With r2SCAN, we obtain for Co7Nb (Fm-3m, #225) a ΔHf of 0.1 eV per atom.

With WC, we obtain for TaNbGe (I4/mmm, #139) (remark: doubtful: it includes the strain energy of another functional's geometry) a ΔHf of -0.3 eV per atom.

With r2SCAN, we obtain for Sc2AlNbO7 (C2/m) (C2/m order with 100% unlike pairs) a ΔHf of -3.4 eV per atom.

With PBEsol, we obtain for Bi2PtZnO8 (P2/m, #10) a ΔHf of -0.9 eV per atom.

Calculations on PbHg2S3 (P3m1) with MS0 yield a ΔHf of -0.2 eV per atom.

With LDA, we obtain for Ga5InBAs7 (R3m, #160) (remark: doubtful: it includes the strain energy of another functional's geometry) a ΔHf of -0.2 eV per atom.

With HSE06, we obtain for TiTa2Ge3C6 (P3m1, #156) (remark: doubtful: it includes the strain energy of another functional's geometry) a ΔHf of 0.2 eV per atom.

With r2SCAN+D3(BJ), we obtain for C14H12Ag2F6N4O4 (P-1, #2) a ΔHf of -0.6 eV per atom.

Calculations on SrAgTeI (P4/nmm) with TPSS yield a ΔHf of -1.0 eV per atom.

With PBEsol, we obtain for SrNiPdSn2 (P4/nmm) a ΔHf of -0.6 eV per atom.

With HSE06, we obtain for ScSnF5 (Immm) (remark: doubtful: it includes the strain energy of another functional's geometry) a ΔHf of -3.3 eV per atom.

Calculations on Mn2Fe2Pt3 (Imm2) with PBEsol (remark: doubtful) yield a ΔHf of -0.1 eV per atom.

With OFR2, we obtain for Al2InAsSb2 (Cm, #8) (remark: doubtful: it includes the strain energy of another functional's geometry) a ΔHf of -0.3 eV per atom.

With PET-OMAD-S (machine-learned potential), we obtain for PtHfS4 (C2/m, #12) (remark: doubtful: it includes the strain energy of another functional's geometry) a ΔHf of -0.9 eV per atom.

Calculations on ordered ScSe0.2Te0.8 (R-3m, #166) with LDA yield a ΔHf of -1.4 eV per atom.

With PBEsol, we obtain for InRhPu (P-62m, #189) (remark: not the ground state) a ΔHf of -0.6 eV per atom.